First-principles data

Task: estimate the RPBE on r2SCAN geometries result for Mo on W's site in WC (P-6m2) (remark: not checked against measurements).
Answer: solution energy (against bulk Mo and bulk W) 0.04 eV

Task: estimate the r2SCAN on r2SCAN+rVV10 geometries result for one H2 molecule in InGaZnO4 (amorphous) (most favorable site in one cell, center to nearest glass atom 2.04 Å before insertion, shortest contact after insertion 1.99 Å for H–O) (remark: not checked against measurements; a learned potential made the glass; bonds of the glass change; for the intact gas, which may also react with the glass).
Answer: solution energy (from the free gas, negative if bound) 0.36 eV

Q: What does r2SCAN meta-GGA give for F in an interstitial position (F_{i}) in TiAlN2 (titanium aluminum nitride) (I41/amd) (most stable site, F takes a site of N and pushes that atom out, F next to 2 Al and 3 Ti and 1 N, host N displaced off the lattice sites, F taken from F2 gas) (remark: not checked against measurements)?
A: The solution energy (without zero-point energy) is 1.87 eV and the solution energy (with zero-point energy) is 1.90 eV.

Task: estimate the PBEsol on r2SCAN geometries result for an extra Ga atom in amorphous Al2O3 (charge +1, Fermi level at mid-gap, mean over cells' lowest sites) (remark: not checked against measurements; a learned potential made the glass; this method may prefer other sites).
Answer: solution energy (against bulk Ga) 0.51 eV and solution energy (against a free Ga atom) -2.56 eV

Task: estimate the r2SCAN+rVV10 on rescaled r2SCAN geometries result for N in an interstitial position (N_{i}) in intermetallic IrAl (Pm-3m) (minimum-energy configuration, N uptake from N2 gas) (remark: not checked against measurements; the real crystal is probably full of vacancies, unlike this ideal one).
Answer: solution energy (without zero-point energy) 3.26 eV and solution energy (with zero-point energy from r2SCAN) 3.28 eV

Task: estimate the RPBE on r2SCAN geometries result for a Zn dopant on a Sc site (Zn_{Sc}) in intermetallic Al3Sc (Pm-3m) (rich conditions defined by equilibrium with the elemental solids or by vacancy formation energies falling to zero, other intermetallic or compound phases disregarded) (remark: not checked against measurements).
Answer: solution energy (Al-rich, Zn from bulk Zn) 0.75 eV and solution energy (Sc-rich, Zn from bulk Zn) 2.50 eV

Q: What does PBEsol on rescaled r2SCAN geometries give for interstitial C in RuSi (Pm-3m) (most stable site, C next to 2 Si and 4 Ru, C taken from diamond) (remark: not checked against measurements)?
A: The solution energy (without zero-point energy) is 3.45 eV.

Task: estimate the RPBE on r2SCAN geometries result for a Co dopant on a Ta site (Co_{Ta}) in Ta4N5 (tantalum nitride) (I4/m) (rich conditions defined by equilibrium with the elemental solids or by vacancy formation energies falling to zero, other intermetallic or compound phases disregarded) (remark: not checked against measurements).
Answer: solution energy (Ta-rich, Co from bulk Co) 2.88 eV and solution energy (N-rich, Co from bulk Co) 1.11 eV